Calculated properties

Formula & Case & Theory & Remark & log10 of the first-order rate constant for reaction of the adsorbed species, in s⁻¹, at 250 °C \\
\hline
a-Al$_2$O$_3$ with an OH site density of 7.2 sites/nm² & reaction [C2H3O2]* + MoO2(acac)2 → acac* + [C2H3O2]MoO2(acac)* (MoO2(acac)2 = bis(acetylacetonato)dioxomolybdenum) at a full inhibitor layer of acetic acid (bound by AcOH + OH* → C2H3O2* + H2O; 5.4 per nm²), 1.11 nm² surface unit cell, gas-phase pressure of 10 Pa & transition-state theory on ωB97M-V//r2SCAN+rVV10 & not checked against measurements; a higher saddle may lie on the way; crowded by its periodic images; from a constrained structure, not a true saddle; one patch of a glass that a learned potential made; the reference layer relaxed to a lower form; the slab has a lower form; with estimated vibrations & -16.4 \\
clean W(110) & reaction [C4H9S]* + Hf(MeCp)2Me(OMe) → Me* + [C4H9S]Hf(MeCp)2(OMe) (Hf(MeCp)2Me(OMe) = methoxo(methyl)bis(methylcyclopentadienyl)hafnium) at a full inhibitor layer of butanethiol (bound by BuSH → C4H9S* + ½ H2; 6.1 per nm²), less one molecule per cell,, 1.48 nm² surface unit cell, gas-phase pressure of 10 Pa & transition-state theory on optB88-vdW//r2SCAN+rVV10 & not checked against measurements; from a constrained structure, not a true saddle; the reference layer relaxed to a lower form; with estimated vibrations & -41.8 \\
a-HfO$_2$ with an OH site density of 6.7 sites/nm² & reaction [C6H6N]* + ZrCl4 → Cl* + [C6H6N]ZrCl3 at a full inhibitor layer of aniline (bound by aniline + OH* → C6H6N* + H2O; 4.2 per nm²), less one molecule per cell,, 1.19 nm² surface unit cell, gas-phase pressure of 10 Pa & transition-state theory on HSE06-D3(BJ)//r2SCAN+rVV10 & not checked against measurements; from a constrained structure, not a true saddle; one patch of a glass that a learned potential made; the constraint may raise the top; the products lie above the transition state; with estimated vibrations & -2.7 \\
clean TiN(100) & reaction [C8H17S]* + Ru(EtCp)2 → EtCp* + [C8H17S]Ru(EtCp) (Ru(EtCp)2 = bis(ethylcyclopentadienyl)ruthenium) at a full inhibitor layer of 1-octanethiol (bound by OctSH → C8H17S* + ½ H2; 5.6 per nm²), less one molecule per cell,, 1.78 nm² surface unit cell, gas-phase pressure of 10 Pa & transition-state theory on optB88-vdW//r2SCAN+rVV10 & not checked against measurements; from a constrained structure, not a true saddle; the reference layer relaxed to a lower form; with estimated vibrations & -63.5 \\